Calculated properties

clean TiN(100) surface, reaction Mo(CO)6 → Mo(CO)5* + CO* at a full inhibitor layer of bis(dimethylamino)dimethylsilane (bound by SiMe2(NMe2)2 → SiC4H12N* + C2H6N*; 1.1 per nm²), less one molecule per cell,, 1.78 nm² cell
functional: rev-vdW-DF2//r2SCAN+rVV10
remark: not checked against measurements; its electronic state is in doubt
reaction energy from the separated reactants to the adsorbed products: -1.84 eV

amorphous HfO₂ with 6.7 OH/nm², reaction acetone → acetone* (bound by its C and its O), 1.19 nm² cell
functional: rev-vdW-DF2//r2SCAN+rVV10
remark: not checked against measurements; one patch of a glass that a learned potential made
reaction energy from the separated reactants to the adsorbed products: -0.40 eV

amorphous SiO₂ with 4.1 OH/nm², reaction [C4H12NSi]* + RuCpEt(CO)2 → [C4H12NSi]Ru(C5H5)Et(CO)* + CO (RuCpEt(CO)2 = dicarbonyl(cyclopentadienyl)(ethyl)ruthenium) at a full inhibitor layer of bis(dimethylamino)dimethylsilane (bound by SiMe2(NMe2)2 + H* → SiC4H12N* + C2H7N; 2.1 per nm²), less one molecule per cell,, 1.45 nm² cell
functional: r2SCAN+rVV10
remark: not checked against measurements; one patch of a glass that a learned potential made; the reference layer relaxed to a lower form; the slab has a lower form
reaction energy from the separated reactants to the adsorbed products: 1.14 eV
net reaction energy with reactants and products at infinite separation: 1.34 eV